| formula | symmetry | case | method | remark | result | experimental value |
|---|---|---|---|---|---|---|
| Er3Pt | #62 | - | DFT (r2SCAN) | 4f moments left out; the magnetic order is undecided | highest magnetic moment on any atom 0.04 μ_B; saturation magnetic polarisation Js 0.05 T; abs(P(EF)) 17 %; energy of the lowest non-ferromagnetic order relative to the ferromagnetic state 3 meV per magnetic atom | - |
| Sn5Se6 | #12 | - | r2SCAN+rVV10 | - | bulk modulus 45 GPa | - |
| SrNb6O16 | #8 | - | r2SCANh | - | calculated band gap 3.49 eV | - |
| TiSn9O20 | C2/m | - | hybrid DFT (HSE06) | - | calculated band gap 3.25 eV | - |
| Al2O3 | Pbcn | - | hybrid DFT (HSE06) | - | net spin moment 0.00 μB per atom | - |
| Cu2ZnSiSe2S2 | #31 | - | DFT (r2SCAN) | - | V/N 19.4 A^3/atom | - |
| PdTeICl | #2 | temperature: 300 | HSE06+D3 | - | κL along the highest-κL direction (BTE, HSE06, 300 K) 3.69 W/mK; HSE06-BTE average κ_lat at 300 K with no isotope scattering 2.20 W/mK; four-phonon scattering fraction for heat-carrying phonons at 300 K (BTE, HSE06) 11.0 %; MFP below which phonons contribute 50% of κ_lat at 300 K (HSE06, BTE) 16.7 nm; lattice thermal conductivity along the a axis at 300 K from the Boltzmann transport equation with HSE06 2.07 W/mK; κ_lat along the b axis at 300 K from the phonon Boltzmann equation in HSE06 3.15 W/mK | - |
| double perovskite Ba2NiWO6 | - | - | r2SCAN+U | without scattering by spins | κph,a (300 K, r2SCAN+U BTE) 6.21 W/mK; b-axis κL at 300 K from the phonon BTE with r2SCAN+U 6.21 W/mK; κph ∥ c (300 K, BTE, r2SCAN with Hubbard U) 6.21 W/mK; lattice thermal conductivity along the most conductive direction at 300 K (BTE, r2SCAN+U) 6.21 W/mK; κl,avg (300 K, isotopically pure, BTE, r²SCAN+U) 6.27 W/mK | - |
| YSc(BO3)2 | #148 | - | DFT (r2SCAN) | - | lattice thermal conductivity along the most conductive direction at 300 K (BTE, r2SCAN) 9.33 W/mK | - |
| PdP3 | #204 | - | DFT (r2SCAN) | - | net spin moment 0.00 μB per atom | - |
| ZnSnN2 | #156 | temperature: 300 | DFT (r2SCAN) | - | lattice thermal conductivity along the most conductive direction at 300 K (BTE, r2SCAN) 8.18 W/mK; isotope-pure κph at T = 300 K, averaged over directions (BTE, r2SCAN) 7.74 W/mK; four-phonon contribution to the total scattering rate of heat-carrying phonons at 300 K (BTE, r2SCAN) 11.0 %; MFP below which phonons contribute 50% of κ_lat at 300 K (r²SCAN, BTE) 35.9 nm; κL along a at 300 K (BTE, r2SCAN) 7.35 W/mK; r2SCAN lattice thermal conductivity κL in the b direction at 300 K from the phonon Boltzmann equation 7.35 W/mK | - |
| AlO(OH) | #31 | - | DFT (r2SCAN) | - | density ρ 3.53 g/cm³; energy relative to competing phases 26 meV per atom; energy of cohesion 5.37 eV per atom | density 3.533 g/cm³ (δ) |